Computed values

compound & space group & case & functional & remark & result \\
\hline
Pd$_{5}$ZnSe & P4/mmm & - & LDA & - & density of electronic states g(E) within roughly 0.2 eV on either side of the Fermi level 0.274 states/eV per atom \\
Pb$_{3}$As$_{4}$ & P$\bar{4}$3m & - & PBEsol & - & density of electronic states g(E) within roughly 0.2 eV on either side of the Fermi level 0.260 states/eV per atom; arithmetic mean of the Voigt and Reuss shear moduli 13.44 GPa; Hill-averaged Young's modulus 34.79 GPa; C$_{11}$ 41.60 GPa; C$_{12}$ 21.44 GPa; C$_{44}$ 16.30 GPa \\
VP & I4$_{1}$md & cell parameters taken from WP & TPSS & - & density of electronic states g(E) within roughly 0.2 eV on either side of the Fermi level 0.341 states/eV per atom; Fermi-surface average of v$_{F}$ 2.126 10⁵ m/s \\
TiSTe & P63mc & - & r²SCAN+rVV10 & - & density of electronic states g(E) within roughly 0.2 eV on either side of the Fermi level 0.422 states/eV per atom; arithmetic mean of the Voigt and Reuss shear moduli 20.46 GPa; Hill-averaged Young's modulus 50.83 GPa; C$_{11}$ 100.4 GPa; C$_{12}$ 26.30 GPa; C$_{13}$ 9.91 GPa \\
PdRuF$_{6}$ & R$\bar{3}$ & (0001) in-plane biaxial strain of +1%, no out-of-plane cell relaxation & r2SCAN & doubtful: two programs disagree under PBEsol & density of electronic states g(E) within roughly 0.2 eV on either side of the Fermi level 0.565 states/eV per atom; energy relative to the unstrained structure 0.669 meV/atom \\
W$_{2}$NbSb & P4$_{2}$/mmc & cell parameters taken from Ta$_{2}$NbSb & PBEsol & - & density of electronic states g(E) within roughly 0.2 eV on either side of the Fermi level 0.595 states/eV per atom \\
Ti2VAg & P42/mmc & - & OFR2 & - & density of electronic states g(E) within roughly 0.2 eV on either side of the Fermi level 0.915 states/eV per atom \\
Sc3B4 & Immm & - & r2SCAN & - & density of electronic states g(E) within roughly 0.2 eV on either side of the Fermi level 0.525 states/eV per atom \\